FeSi-type RuGe by r2SCAN, under hydrostatic pressure -> bulk modulus B under hydrostatic conditions 186 GPa
ilmenite-type zinc metagermanate (No. 148) by r2SCAN, under hydrostatic pressure -> bulk modulus B under hydrostatic conditions 191.1 GPa